Task: estimate the DFT (r2SCAN) result for an additional iridium atom in the amorphous LaAlO3 matrix (charge 0, mean over cells' lowest sites) (remark: this method missed its lab check; a learned potential made the glass).
Answer: minimum interatomic distance to Ir 1.98 Å